First-principles data

Compound	Space group	Theory	Remark	Pugh's ductility index (B/G)	Longitudinal speed of sound [km s⁻¹]	v_t [km s⁻¹]	Mean sound velocity v_m [km s⁻¹]	Debye characteristic temperature [K]	Minimum lattice thermal conductivity [W/mK]
KHg2SO3Cl3	#36	r2SCAN+rVV10	-	2.38	2.45	1.27	1.42	153	0.36
C2H6CoO6	#14	r2SCAN+U+rVV10	-	2.40	4.61	2.38	2.67	379	1.2
Bi2SnCa	#123	r2SCAN+rVV10	metallic, and in good metals electrons carry most of the heat	3.49	2.83	1.29	1.45	140	0.31
Mo5Ta4Zr	#123	DFT-r2SCAN	metallic, and in good metals electrons carry most of the heat	3.67	4.81	2.15	2.43	281	0.77
Tb3Pd7P4	C2/m	DFT-r2SCAN	metallic, and in good metals electrons carry most of the heat	2.56	4.78	2.42	2.72	317	0.82
Rh3Si2	#164	DFT-r2SCAN	metallic, and in good metals electrons carry most of the heat	2.28	6.38	3.36	3.75	466	1.3
NbKS4	#15	r2SCAN+rVV10	-	1.49	3.26	1.94	2.15	216	0.45
Pd3GdAs2	#12	DFT-r2SCAN	metallic, and in good metals electrons carry most of the heat	3.39	4.33	1.99	2.25	256	0.68
V6Ge5	#72	DFT-r2SCAN	metallic, and in good metals electrons carry most of the heat	1.29	5.96	3.68	4.06	498	1.3
C9H18N2O4	P21	r2SCAN+rVV10	-	2.42	3.66	1.89	2.11	307	0.99
GaNi3Y2Si4	#115	DFT-r2SCAN	metallic, and in good metals electrons carry most of the heat	2.02	6.25	3.41	3.81	457	1.2
Ca2RhPtSn4	Amm2	DFT-r2SCAN	metallic, and in good metals electrons carry most of the heat	2.10	3.92	2.12	2.36	249	0.57
AlGaTi4O2	#187	DFT-r2SCAN	metallic, and in good metals electrons carry most of the heat	1.67	7.64	4.41	4.90	624	1.7
SrCoGe2O6	C2/c	r2SCAN+U	-	2.13	5.90	3.17	3.54	453	1.3
Zn2AuNi3	#123	DFT-r2SCAN	metallic, and in good metals electrons carry most of the heat	3.62	4.62	2.07	2.34	302	0.91
PtFe8Ta3	#160	DFT-r2SCAN	metallic, and in good metals electrons carry most of the heat	1.90	5.21	2.90	3.23	407	1.1